Computed values

clean Mo(110), surface Mo atom (bonded to 10 Mo, and to C and Al of the adsorbate; 0.1 Å above the adsorbate-free surface's top heavy atom) beside the adsorbed product of the step AlMe* → Al* + Me* (earlier: AlMe3 monomer dissociates at its bond to Me, then the fragment gives Me to the face), coverage = 0.89/nm2
functional: PBEsol ΔSCF on r²SCAN+rVV10 geometries
remark: its lab check passed, but had no case like this; the product may have lower forms
Mo 3d5/2 core-level binding energy relative to EF (calibrated against one experimental peak): 227.82 eV
binding energy offset of the molybdenum 3d5/2 photoemission peak from the substrate's own peak: -0.07 eV